Relaxed structures from a DFT study of interstitial H near the interface of SiO2 on Si(111)

They can include metastable forms and reference structures, such as a clean host or a free molecule. Learned potentials proposed many of the starting structures, and made any amorphous part.

A periodic cell (H7O85Si182, charge -1), relaxed in r2SCAN:
274
Lattice="11.5491 0 0 0 13.3358 0 -0.2515 0.7446 30.4363" pbc="T T T"
Si 7.609 0.202 0.639
Si 9.536 3.625 0.551
Si 11.434 0.284 0.684
Si 1.949 3.452 0.732
Si 0.026 6.9 0.723
Si 3.748 6.933 0.731
Si 1.85 10.277 0.708
Si 5.604 10.336 0.686
Si 9.584 10.264 0.661
Si 3.776 0.39 0.771
Si 5.667 3.599 0.805
Si 7.612 6.853 0.836
Si 7.588 9.168 1.338
Si 7.64 2.463 1.385
Si 11.451 2.509 1.433
Si 1.844 12.522 1.427
Si 1.89 5.719 1.481
Si 9.605 5.806 1.474
Si 11.488 9.138 1.476
Si 3.749 9.155 1.513
Si 5.67 12.526 1.499
Si 9.538 12.474 1.471
Si 5.654 5.817 1.571
Si 3.813 2.5 1.743
Si 7.616 9.159 3.743
Si 7.642 2.472 3.779
Si 11.467 2.495 3.813
Si 1.868 5.775 3.845
Si 9.583 5.803 3.831
Si 11.473 9.143 3.829
Si 1.844 12.499 3.804
Si 9.544 12.482 3.826
Si 5.682 5.822 3.903
Si 3.771 9.153 3.859
Si 5.688 12.5 3.854
Si 3.788 2.488 4.034
Si 9.55 1.37 4.61
Si 7.638 4.698 4.596
Si 11.484 4.696 4.647
Si 1.845 8.017 4.607
Si 9.532 8.041 4.588
Si 5.71 8.06 4.625
Si 3.757 11.385 4.63
Si 7.617 11.363 4.599
Si 11.473 11.373 4.605
Si 1.82 1.364 4.657
Si 5.739 1.368 4.672
Si 3.775 4.721 4.72
Si 1.829 1.36 7.017
Si 5.728 1.363 7.017
Si 9.551 1.369 6.974
Si 3.78 4.716 7.045
Si 7.64 4.707 6.96
Si 11.483 4.703 6.997
Si 1.851 8.03 6.962
Si 9.543 8.042 6.962
Si 5.713 8.055 6.983
Si 3.768 11.379 6.992
Si 7.63 11.362 6.964
Si 11.469 11.371 6.965
Si 7.641 0.239 7.778
Si 11.452 0.243 7.793
Si 3.776 0.265 7.79
Si 1.849 3.591 7.79
Si 5.722 3.597 7.766
Si 9.551 3.593 7.762
Si 3.78 6.947 7.771
Si 7.625 6.928 7.773
Si 11.473 6.934 7.761
Si 1.835 10.251 7.753
Si 5.701 10.273 7.774
Si 9.55 10.258 7.771
Si 1.855 3.597 10.136
Si 5.734 3.596 10.11
Si 9.556 3.597 10.114
Si -0.061 6.938 10.124
Si 3.782 6.936 10.117
Si 7.628 6.935 10.142
Si 1.831 10.246 10.109
Si 5.708 10.272 10.135
Si 9.557 10.281 10.139
Si 7.645 13.57 10.13
Si 3.779 0.264 10.158
Si 11.441 13.572 10.152
Si -0.078 2.474 10.888
Si 3.802 2.515 10.899
Si 7.644 2.458 10.889
Si 1.867 5.822 10.917
Si 5.69 5.811 10.91
Si 9.566 5.827 10.896
Si 3.767 9.159 10.884
Si 7.638 9.167 10.927
Si 1.835 12.462 10.892
Si 5.712 12.487 10.941
Si -0.09 9.146 10.952
Si 9.526 12.475 11.012
Si -0.033 2.495 13.223
Si 3.819 2.538 13.25
Si 7.627 2.479 13.23
Si 9.585 5.821 13.244
Si 3.762 9.165 13.227
Si 1.819 12.434 13.241
Si 1.878 5.834 13.281
Si 5.68 5.808 13.268
Si -0.101 9.156 13.333
Si 7.639 9.177 13.293
Si 5.714 12.479 13.309
Si 9.49 12.624 13.386
Si 1.899 1.359 13.844
Si 7.643 4.709 13.931
Si 5.689 8.049 13.945
Si 5.712 1.393 14.022
Si -0.043 4.701 14.029
Si 3.766 11.364 14.025
Si 1.866 8.049 14.054
Si 9.514 8.011 14.124
Si 11.383 11.402 14.054
Si 3.77 4.732 14.18
Si 7.62 11.37 14.181
Si 9.577 1.703 14.28
H 9.615 3.274 14.839
Si 1.919 1.335 16.131
Si 7.711 4.644 16.238
Si 5.692 8.028 16.264
Si 5.725 1.407 16.367
Si -0.015 4.699 16.375
Si 1.884 8.031 16.412
Si 3.743 11.34 16.373
Si 11.377 11.349 16.418
Si 9.477 7.937 16.521
Si 9.606 1.358 16.622
Si 3.781 4.721 16.63
Si 7.546 11.318 16.61
Si 3.8 13.584 17.031
Si 1.769 10.27 17.093
Si 0.073 13.591 17.101
Si 1.82 3.446 17.151
Si 5.818 3.64 17.153
Si 9.626 3.655 17.247
Si 7.45 6.771 17.152
Si -0.039 6.918 17.173
Si 7.595 13.619 17.213
Si 3.852 7.038 17.308
Si 5.559 10.142 17.273
Si 9.492 10.153 17.306
H 3.755 13.612 18.511
O 1.539 2.983 18.735
O 6.925 6.47 18.72
O 1.656 10.32 18.732
O 0.591 13.749 18.677
O 7.348 0.506 18.84
O 6.164 3.866 18.769
O 9.748 3.95 18.891
O 4.134 7.431 18.919
O 5.249 9.841 18.896
O 9.557 9.927 18.961
Si 0.156 6.845 19.503
Si 1.216 1.623 19.553
Si 6.576 5.169 19.649
H 1.19 5.858 19.896
Si 4.537 8.719 19.854
O 10.241 6.319 20.067
O 0.598 8.304 20.126
O 7.988 11.659 20.098
Si 9.529 4.854 20.219
Si 1.62 9.574 20.153
Si 8.017 13.266 20.173
O 2.558 1.102 20.29
O 9.528 13.806 20.334
Si 8.912 10.365 20.373
O 7.934 4.912 20.491
O 3.144 9.191 20.532
O 0.134 1.914 20.718
O 5.313 5.369 20.664
O 5.53 8.482 21.142
O 7.992 9.233 21.065
O 1.132 10.665 21.236
Si 10.632 0.908 21.422
O 10.062 10.713 21.435
O 10.167 4.199 21.539
O 7.22 13.753 21.461
O 4.789 1.406 21.563
Si 3.189 1.476 21.714
O -0.163 12.915 21.941
Si 6.706 9.164 22.046
Si -0.116 11.302 22.018
O 2.733 2.971 22.157
Si 5.192 5.513 22.268
Si 6.043 0.876 22.418
O 10.009 1.799 22.635
O 1.384 6.804 22.587
O 6.298 10.639 22.589
O 6.636 6.105 22.672
O 3.937 6.439 22.749
Si 10.44 3.357 22.871
H 0.589 7.202 22.948
O 2.669 13.782 22.864
O 5.125 4.107 23.071
O 0.431 3.416 23.276
O 5.559 12.993 23.336
O 6.625 2.012 23.394
Si 1.997 3.391 23.544
O 7.084 8.421 23.461
Si 2.555 6.343 23.609
O 0.002 10.86 23.558
Si 6.035 11.565 23.882
Si 7.014 6.902 24.007
Si 5.998 3.281 24.144
O 9.693 4.023 24.128
O 2.454 4.814 24.096
Si 2.282 0.71 24.422
O 8.418 6.344 24.628
O 2.362 2.299 24.682
O 0.757 13.608 24.676
O 7.218 4.077 24.811
O 4.823 11.036 24.806
O 7.338 11.741 24.846
O 2.3 10.875 24.945
H 9.864 13.08 24.858
O 5.785 6.615 25.05
O 2.385 7.169 25.003
Si 0.716 10.59 24.965
Si 8.642 4.778 25.061
O 0.573 9.028 25.3
O 5.027 2.85 25.361
O 3.31 13.241 25.375
Si 3.549 11.653 25.586
Si 11.108 13.067 25.623
Si 1.476 7.947 26.088
O 0.018 11.56 26.056
Si 7.543 11.979 26.438
O 9.088 4.673 26.613
Si 5.729 6.265 26.636
O 7.521 13.548 26.819
Si 5.085 3.249 26.926
O 8.946 11.301 26.886
O 10.93 13.984 26.931
O 5.796 4.704 27.038
O 0.355 7.131 26.953
O 7.039 7.03 27.149
O 2.478 8.606 27.181
O 3.761 11.427 27.177
O 4.359 6.797 27.274
O 6.369 11.259 27.256
O 3.622 3.315 27.582
O 5.907 2.12 27.725
O 8.473 2.426 27.791
O 10.927 3.164 27.797
O 10.637 9.375 27.787
Si 7.302 1.351 27.948
O 1.554 1.767 27.909
Si 9.413 3.723 27.885
Si -0.046 1.666 28.032
Si 3.762 8.087 28.022
O 4.907 9.22 28.034
Si 5.025 10.829 28
O 9.473 7.053 28.08
Si 10.914 7.786 28.067
Si 9.316 10.277 28.081
O 8.074 9.24 28.242
Si 7.974 7.628 28.286
Si 2.679 2.628 28.687
O 9.212 4.446 29.325
O 7.326 0.722 29.433
O 9.474 11.115 29.449
O 11.07 1.082 29.474
O 0.019 7.609 29.525
O 3.364 7.689 29.523
O 5.075 11.361 29.514
O 3.508 1.57 29.604
O 1.974 3.806 29.57
O 7.278 7.217 29.667
H 1.617 10.976 29.651
H 5.25 4.362 29.76

A periodic cell (H7O85Si182, charge -1), relaxed in r2SCAN:
274
Lattice="11.5491 0 0 0 13.3358 0 -0.2515 0.7446 30.4363" pbc="T T T"
Si 7.604 0.201 0.64
Si 9.533 3.624 0.553
Si 11.431 0.285 0.685
Si 1.946 3.452 0.733
Si 0.022 6.9 0.725
Si 3.744 6.933 0.732
Si 1.845 10.277 0.709
Si 5.599 10.336 0.682
Si 9.581 10.263 0.661
Si 3.772 0.39 0.773
Si 5.664 3.598 0.809
Si 7.607 6.852 0.838
Si 7.583 9.168 1.337
Si 7.638 2.462 1.387
Si 11.449 2.509 1.435
Si 1.841 12.522 1.429
Si 1.886 5.718 1.482
Si 9.601 5.806 1.477
Si 11.484 9.138 1.478
Si 3.745 9.155 1.511
Si 5.666 12.525 1.5
Si 9.534 12.474 1.472
Si 5.65 5.816 1.574
Si 3.809 2.5 1.747
Si 7.611 9.158 3.743
Si 7.64 2.471 3.782
Si 11.464 2.493 3.816
Si 1.864 5.772 3.847
Si 9.58 5.801 3.835
Si 11.471 9.143 3.832
Si 1.84 12.5 3.807
Si 9.542 12.481 3.829
Si 5.676 5.818 3.907
Si 3.767 9.153 3.858
Si 5.684 12.499 3.855
Si 3.783 2.487 4.038
Si 9.548 1.369 4.615
Si 7.634 4.696 4.6
Si 1.842 8.015 4.607
Si 9.528 8.04 4.588
Si 5.705 8.058 4.623
Si 3.753 11.384 4.63
Si 7.613 11.363 4.599
Si 11.47 11.373 4.61
Si 1.816 1.363 4.665
Si 5.735 1.367 4.673
Si 3.769 4.719 4.728
Si 11.481 4.693 4.653
Si 1.823 1.361 7.025
Si 5.723 1.362 7.018
Si 9.553 1.371 6.981
Si 7.641 4.7 6.963
Si 11.48 4.695 7.004
Si 1.849 8.026 6.963
Si 9.541 8.037 6.962
Si 5.708 8.053 6.98
Si 3.764 11.379 6.993
Si 7.626 11.362 6.965
Si 11.468 11.378 6.972
Si 3.768 4.708 7.056
Si 7.639 0.24 7.776
Si 11.45 0.247 7.816
Si 3.772 0.264 7.791
Si 1.839 3.585 7.82
Si 5.719 3.597 7.764
Si 9.55 3.59 7.781
Si 3.779 6.942 7.775
Si 7.619 6.925 7.766
Si 11.472 6.929 7.759
Si 1.832 10.247 7.75
Si 5.697 10.271 7.772
Si 9.549 10.256 7.763
Si 5.729 3.591 10.107
Si 9.59 3.573 10.134
Si -0.061 6.93 10.122
Si 3.782 6.929 10.122
Si 7.624 6.928 10.133
Si 1.83 10.243 10.106
Si 5.704 10.269 10.133
Si 9.556 10.263 10.131
Si 7.634 13.576 10.129
Si 3.774 0.264 10.16
Si 11.449 0.283 10.178
Si 1.812 3.569 10.17
Si 3.792 2.517 10.891
Si 7.649 2.469 10.883
Si 1.866 5.808 10.909
Si 5.692 5.801 10.913
Si 9.56 5.816 10.876
Si -0.087 9.137 10.947
Si 3.766 9.154 10.884
Si 7.633 9.158 10.919
Si 1.828 12.459 10.884
Si 5.706 12.484 10.94
Si 9.532 12.472 10.96
Si 11.456 2.477 11.065
Si 3.825 2.529 13.236
Si 7.653 2.454 13.229
Si 9.58 5.854 13.219
Si 3.777 9.158 13.227
Si 1.844 12.422 13.228
Si 1.892 5.845 13.268
Si 5.691 5.776 13.277
Si -0.096 9.135 13.328
Si 7.629 9.16 13.286
Si 5.711 12.493 13.309
Si 9.483 12.459 13.331
Si -0.064 2.482 13.585
Si 1.946 1.323 13.859
Si 7.678 4.688 13.933
Si 5.718 1.411 14.03
Si -0.048 4.784 14.019
Si 5.694 8.024 13.951
Si 3.78 11.354 14.033
Si 9.512 1.338 14.124
Si 9.506 8.019 14.13
Si 1.879 8.052 14.059
Si 11.427 11.372 14.072
Si 3.765 4.72 14.186
Si 7.579 11.339 14.197
H -0.012 2.502 15.23
Si 1.959 1.33 16.146
Si 7.709 4.652 16.249
Si 5.698 8.036 16.268
Si 5.726 1.406 16.373
Si -0.008 4.726 16.363
Si 1.89 8.042 16.416
Si 3.752 11.345 16.383
Si 11.38 11.36 16.434
Si 9.606 1.398 16.513
Si 9.483 7.946 16.527
Si 3.781 4.73 16.64
Si 7.549 11.334 16.624
Si 1.815 3.449 17.142
Si 1.776 10.278 17.102
Si 0.075 13.623 17.065
Si 3.823 13.577 17.068
Si 5.813 3.637 17.152
Si 9.637 3.675 17.233
Si 7.458 6.785 17.152
Si -0.032 6.937 17.181
Si 7.618 13.648 17.193
Si 3.858 7.045 17.309
Si 5.564 10.148 17.278
Si 9.494 10.159 17.306
H 3.832 13.572 18.55
O 1.506 3.006 18.73
O 6.926 6.471 18.714
O 1.655 10.315 18.74
O 0.527 13.79 18.662
O 7.392 0.527 18.824
O 6.158 3.869 18.766
O 9.74 3.917 18.881
O 4.137 7.435 18.921
O 5.252 9.844 18.899
O 9.56 9.932 18.96
Si 1.186 1.643 19.543
Si 0.163 6.848 19.504
Si 6.574 5.171 19.645
H 1.2 5.864 19.892
Si 4.54 8.721 19.857
O 10.248 6.297 20.049
O 0.596 8.304 20.147
O 7.985 11.664 20.085
Si 9.531 4.837 20.207
Si 1.62 9.572 20.163
Si 8.022 13.272 20.168
O 2.534 1.109 20.265
Si 8.912 10.374 20.37
O 9.531 13.799 20.359
O 7.936 4.907 20.477
O 3.147 9.191 20.538
O 0.128 1.922 20.732
O 5.316 5.377 20.662
O 5.535 8.483 21.143
O 7.997 9.239 21.064
O 1.134 10.666 21.244
Si 10.636 0.908 21.44
O 10.061 10.729 21.431
O 7.201 13.756 21.44
O 4.77 1.396 21.544
O 10.159 4.183 21.53
Si 3.169 1.473 21.692
Si 6.711 9.166 22.045
Si -0.114 11.305 22.023
O -0.151 12.917 21.954
O 2.725 2.97 22.143
Si 5.191 5.518 22.266
Si 6.025 0.875 22.402
O 1.381 6.796 22.591
O 6.303 10.641 22.586
O 10.016 1.797 22.657
O 6.637 6.106 22.671
O 3.938 6.446 22.748
O 2.651 13.781 22.845
Si 10.441 3.36 22.874
H 0.592 7.205 22.952
O 5.12 4.112 23.065
O 0.432 3.436 23.273
O 5.551 12.992 23.325
O 6.608 2.012 23.376
Si 2 3.392 23.535
O 7.088 8.422 23.46
Si 2.557 6.341 23.609
O -0.007 10.853 23.56
Si 6.033 11.569 23.877
Si 7.013 6.904 24.008
Si 5.992 3.28 24.136
O 9.694 4.033 24.126
O 2.468 4.81 24.091
Si 2.275 0.706 24.406
O 8.412 6.344 24.632
O 2.36 2.294 24.667
O 0.753 13.605 24.674
O 7.218 4.07 24.801
O 4.821 11.033 24.799
O 7.333 11.749 24.843
O 2.296 10.869 24.941
H 9.862 13.075 24.862
O 5.782 6.619 25.049
O 2.382 7.164 25.006
Si 0.713 10.586 24.966
Si 8.637 4.777 25.06
O 0.569 9.023 25.3
O 5.024 2.849 25.355
O 3.308 13.238 25.355
Si 3.546 11.651 25.577
Si 11.107 13.064 25.624
Si 1.472 7.943 26.09
O 0.019 11.558 26.058
Si 7.54 11.979 26.436
O 9.08 4.668 26.613
Si 5.724 6.267 26.634
O 7.52 13.547 26.821
Si 5.081 3.249 26.921
O 8.941 11.298 26.884
O 10.931 13.982 26.932
O 5.792 4.704 27.03
O 0.35 7.127 26.955
O 7.034 7.03 27.151
O 2.473 8.604 27.182
O 3.759 11.431 27.17
O 4.355 6.797 27.274
O 6.365 11.258 27.252
O 3.621 3.314 27.58
O 5.906 2.12 27.719
O 8.472 2.423 27.798
O 10.924 3.163 27.795
O 10.632 9.373 27.786
Si 7.299 1.35 27.949
O 1.552 1.768 27.91
Si 9.409 3.722 27.887
Si -0.048 1.666 28.033
Si 3.758 8.086 28.022
O 4.901 9.222 28.03
Si 5.02 10.831 27.997
O 9.469 7.051 28.08
Si 10.909 7.785 28.068
Si 9.312 10.275 28.08
O 8.069 9.239 28.243
Si 7.969 7.626 28.288
Si 2.678 2.629 28.687
O 9.211 4.446 29.326
O 7.316 0.721 29.435
O 9.471 11.114 29.448
O 11.068 1.083 29.475
O 0.014 7.609 29.526
O 3.362 7.688 29.523
O 5.069 11.362 29.51
O 3.507 1.571 29.605
O 1.974 3.808 29.571
O 7.274 7.215 29.669
H 1.611 10.979 29.652
H 5.247 4.36 29.763

A periodic cell (H7O85Si182, net moment 1 μB), relaxed in r2SCAN:
274
Lattice="11.5491 0 0 0 13.3358 0 -0.2515 0.7446 30.4363" pbc="T T T"
Si 7.608 0.203 0.636
Si 9.535 3.627 0.552
Si 11.434 0.285 0.681
Si 1.949 3.454 0.728
Si 0.026 6.902 0.723
Si 3.747 6.934 0.729
Si 1.849 10.278 0.706
Si 5.603 10.337 0.683
Si 9.584 10.265 0.659
Si 3.775 0.391 0.768
Si 5.666 3.601 0.803
Si 7.61 6.854 0.833
Si 7.587 9.169 1.334
Si 7.639 2.465 1.381
Si 11.452 2.51 1.428
Si 1.844 12.523 1.422
Si 1.89 5.719 1.477
Si 9.604 5.81 1.474
Si 11.487 9.139 1.474
Si 3.748 9.156 1.509
Si 5.669 12.527 1.495
Si 9.537 12.475 1.467
Si 5.653 5.818 1.568
Si 3.813 2.502 1.739
Si 7.614 9.161 3.738
Si 7.64 2.475 3.774
Si 11.466 2.497 3.808
Si 1.867 5.777 3.841
Si 9.581 5.807 3.83
Si 11.473 9.145 3.826
Si 1.843 12.501 3.799
Si 5.687 12.502 3.85
Si 9.543 12.483 3.822
Si 5.68 5.824 3.9
Si 3.769 9.155 3.855
Si 3.787 2.49 4.03
Si 9.549 1.373 4.601
Si 7.636 4.7 4.591
Si 11.483 4.698 4.641
Si 1.844 8.019 4.602
Si 9.53 8.046 4.586
Si 5.708 8.062 4.62
Si 3.756 11.387 4.624
Si 7.615 11.365 4.592
Si 11.472 11.375 4.599
Si 1.819 1.366 4.65
Si 5.737 1.37 4.666
Si 3.773 4.722 4.716
Si 1.829 1.363 7.01
Si 5.724 1.366 7.01
Si 9.549 1.372 6.965
Si 3.777 4.718 7.042
Si 7.638 4.71 6.954
Si 11.482 4.706 6.991
Si 1.85 8.031 6.957
Si 9.542 8.046 6.962
Si 5.711 8.057 6.978
Si 3.766 11.381 6.987
Si 7.627 11.363 6.956
Si 11.47 11.374 6.959
Si 1.834 10.252 7.747
Si 7.638 0.241 7.764
Si 11.451 0.247 7.782
Si 3.775 0.267 7.783
Si 1.846 3.593 7.786
Si 5.721 3.6 7.759
Si 9.549 3.595 7.752
Si 3.778 6.948 7.768
Si 7.623 6.931 7.767
Si 11.472 6.937 7.755
Si 5.699 10.275 7.768
Si 9.549 10.266 7.766
Si 1.854 3.6 10.133
Si 5.727 3.602 10.104
Si 9.553 3.602 10.102
Si -0.062 6.939 10.118
Si 3.781 6.938 10.113
Si 7.626 6.936 10.135
Si 1.831 10.246 10.103
Si 5.704 10.272 10.128
Si 9.555 10.274 10.138
Si 7.63 13.575 10.114
Si 11.451 13.581 10.141
Si 3.777 0.267 10.152
Si -0.085 2.48 10.881
Si 3.8 2.516 10.895
Si 7.641 2.461 10.871
Si 1.864 5.824 10.914
Si 5.689 5.815 10.908
Si 9.563 5.829 10.889
Si -0.088 9.147 10.948
Si 3.765 9.159 10.882
Si 7.633 9.168 10.922
Si 1.837 12.46 10.886
Si 5.706 12.485 10.937
Si 9.524 12.49 10.978
Si -0.029 2.495 13.218
Si 7.617 2.47 13.212
Si 3.821 2.551 13.244
Si 9.582 5.816 13.237
Si 3.762 9.161 13.223
Si 1.832 12.44 13.233
Si 1.881 5.839 13.278
Si 5.68 5.814 13.267
Si -0.106 9.147 13.328
Si 7.645 9.174 13.286
Si 5.701 12.482 13.305
Si 9.491 12.517 13.354
Si 1.907 1.36 13.852
Si 7.638 4.701 13.926
Si 5.707 1.392 14.032
Si -0.034 4.706 14.023
Si 5.693 8.056 13.956
Si 3.764 11.356 14.033
Si 9.513 8.005 14.133
Si 1.867 8.053 14.064
Si 11.419 11.393 14.081
Si 9.583 1.578 14.229
Si 3.77 4.74 14.19
Si 7.589 11.365 14.207
H 9.521 3.091 14.81
Si 1.927 1.331 16.138
Si 7.707 4.628 16.241
Si 5.695 8.022 16.273
Si 5.717 1.401 16.376
Si -0.017 4.687 16.374
Si 1.883 8.02 16.422
Si 3.742 11.329 16.381
Si 11.379 11.341 16.439
Si 9.48 7.928 16.528
Si 9.614 1.35 16.624
Si 3.78 4.721 16.64
Si 7.547 11.313 16.635
Si 3.799 13.57 17.042
Si 1.771 10.258 17.109
Si 0.088 13.584 17.109
Si 1.821 3.44 17.16
Si 5.812 3.631 17.165
Si 7.456 6.765 17.156
Si -0.041 6.906 17.18
Si 7.587 13.617 17.217
Si 9.625 3.647 17.268
Si 3.855 7.035 17.321
Si 5.557 10.134 17.288
Si 9.493 10.141 17.322
H 3.754 13.606 18.522
O 1.53 2.983 18.738
O 6.926 6.454 18.714
O 1.657 10.317 18.743
O 0.592 13.753 18.681
O 7.369 0.52 18.839
O 6.164 3.858 18.773
O 9.747 3.939 18.899
O 4.138 7.429 18.926
O 5.242 9.839 18.904
O 9.563 9.914 18.969
Si 0.158 6.832 19.515
Si 1.216 1.625 19.567
Si 6.572 5.161 19.659
H 1.192 5.844 19.903
Si 4.536 8.715 19.87
O 10.239 6.309 20.065
O 0.597 8.296 20.12
O 7.995 11.66 20.071
Si 9.528 4.846 20.234
Si 1.616 9.568 20.166
Si 8.025 13.266 20.178
O 2.562 1.104 20.289
O 9.533 13.806 20.341
Si 8.911 10.365 20.379
O 7.933 4.903 20.492
O 3.14 9.183 20.54
O 0.131 1.914 20.724
O 5.311 5.369 20.666
O 5.531 8.481 21.149
O 7.987 9.236 21.065
O 1.123 10.656 21.245
Si 10.634 0.907 21.436
O 10.057 10.722 21.439
O 10.168 4.191 21.546
O 7.216 13.739 21.46
O 4.792 1.399 21.558
Si 3.193 1.474 21.718
O -0.157 12.913 21.945
Si -0.119 11.301 22.031
Si 6.707 9.167 22.056
O 2.738 2.97 22.156
Si 5.19 5.516 22.275
Si 6.043 0.873 22.421
O 10.009 1.797 22.645
O 1.378 6.809 22.592
O 6.301 10.644 22.589
O 6.634 6.113 22.668
O 3.933 6.442 22.745
Si 10.445 3.354 22.885
O 2.669 13.78 22.863
H 0.59 7.208 22.967
O 5.127 4.109 23.072
O 0.437 3.41 23.273
O 5.56 12.995 23.342
O 6.631 2.016 23.383
Si 2.004 3.389 23.546
O 7.088 8.424 23.466
Si 2.553 6.345 23.611
O -0.005 10.857 23.567
Si 6.036 11.566 23.888
Si 7.016 6.902 24.01
Si 6.003 3.28 24.143
O 9.702 4.027 24.137
O 2.455 4.814 24.093
Si 2.283 0.707 24.424
O 8.42 6.345 24.626
O 2.369 2.297 24.681
O 0.757 13.609 24.676
O 7.224 4.077 24.805
O 4.823 11.032 24.805
O 7.34 11.741 24.848
O 2.299 10.873 24.942
H 9.867 13.075 24.858
O 5.785 6.612 25.049
O 2.385 7.168 25.005
Si 0.716 10.588 24.974
Si 8.645 4.781 25.065
O 0.572 9.026 25.304
O 5.035 2.844 25.359
O 3.312 13.238 25.374
Si 3.548 11.649 25.586
Si 11.109 13.068 25.625
Si 1.477 7.946 26.092
O 0.023 11.563 26.063
Si 7.545 11.979 26.44
O 9.086 4.677 26.618
Si 5.729 6.264 26.636
O 7.525 13.55 26.819
Si 5.087 3.247 26.924
O 8.948 11.301 26.887
O 10.927 13.989 26.929
O 5.798 4.702 27.035
O 0.356 7.128 26.957
O 7.04 7.03 27.148
O 2.479 8.607 27.183
O 3.76 11.423 27.177
O 4.36 6.796 27.275
O 6.37 11.261 27.257
O 3.624 3.315 27.578
O 5.908 2.119 27.727
O 8.474 2.428 27.798
O 10.927 3.168 27.8
O 10.638 9.374 27.788
Si 7.304 1.351 27.947
O 1.553 1.769 27.908
Si 9.412 3.726 27.888
Si -0.047 1.669 28.03
Si 3.764 8.087 28.021
O 4.91 9.219 28.037
Si 5.026 10.828 28
O 9.473 7.053 28.082
Si 10.914 7.785 28.067
Si 9.317 10.276 28.081
O 8.074 9.241 28.245
Si 7.974 7.628 28.285
Si 2.679 2.63 28.682
O 9.212 4.449 29.328
O 7.326 0.721 29.434
O 9.476 11.114 29.449
O 11.07 1.083 29.473
O 0.018 7.609 29.527
O 3.365 7.688 29.523
O 5.074 11.362 29.514
O 3.508 1.573 29.603
O 1.977 3.809 29.569
H 1.614 10.976 29.649
O 7.277 7.216 29.667
H 5.249 4.365 29.758
